We ran r²SCAN on HSE06 geometries on carbon at the silicon position paired with the oxygen vacancy (C_{Si}–V_{O}) in quartz (SiO2) (P3221) (charge +1, spin 1/2, about C1 symmetry, nucleus: O with 1 C at 1.27 Å and 1 Si at 1.70 Å, 3.95 Å from the atom with the most spin) (remark: this charge is never the stable one) and found that its quadrupole coupling eQVzz/h of ¹⁷O is -9.63 MHz and its net spin on the atom (in its Voronoi cell) is 0.016 electrons. We ran r²SCAN on HSE06 geometries on Ti on Hf's site next to a vacancy of O in monoclinic HfO2 (P21/c) (charge -2, spin 1, on the O site with 4 Hf at a mean 2.20 Å, about C1 symmetry, nucleus: O with 2 Hf at 1.98 to 2.06 Å and 1 Ti at 2.13 Å, 2.13 Å from the atom with the most spin) and found that its quadrupole coupling eQVzz/h of ¹⁷O is -0.23 MHz and its net spin on the atom (in its Voronoi cell) is 0.022 electrons.